Calculated properties

amorphous zirconium hafnium magnesium oxide (Hf/(Zr+Hf+Mg) = 0.23, Mg/(Zr+Hf+Mg) = 0.23) was studied in r2SCAN (remark: a learned potential made the glass), where its dielectric constant κ (static) equals 19.7. Within r2SCAN, a-In-Zn-O (cation ratio In:Zn = 58:42) (remark: a learned potential made the glass) is found to have a dielectric constant κ (static) of 14.8.